compound; space group; method; remark; density of electronic states g(E) within roughly 0.4 eV on either side of the Fermi level [states/eV per atom]; spin polarization near EF [%]; Voigt–Reuss–Hill shear modulus [GPa]; modulus of elasticity (Hill average) [GPa]; second-order elastic constant C11 [GPa]; second-order elastic constant C12 [GPa]
Zn2SbNi3O8; R-3m; DFT-r2SCAN; not the ground state; 0.192; 95.33; 69.25; 183.9; 269.9; 138.5